zircon-type hafnium silicate, pair made of phosphorus replacing silicon and nitrogen replacing oxygen, charge 0, Cs symmetry, local vibrational mode: the highest of 2, mainly a stretch of P-N
functional: r2SCAN meta-GGA
remark: its lab check passed, but had no case like this
harmonic wavenumber shift Δν for ¹⁵N-for-¹⁴N substitution at the defect's nitrogen atom: -26.1 cm-1

CuAu-I ordered InGaAs2 (space group P-4m2), vacancy of As next to interstitial H, In and Ga in alternate (001) planes (the real alloy is mostly random), charge +2, C2v symmetry, local vibrational mode: the 3rd highest of 3, a bend or wag of H across its bonds to In and In
functional: r2SCAN meta-GGA
remark: the structure may be metastable in r2SCAN
H→D isotope shift of the defect's harmonic vibrational frequency: -161.1 cm-1
H/D wavenumber ratio in the harmonic approximation on deuteration of the defect: 1.407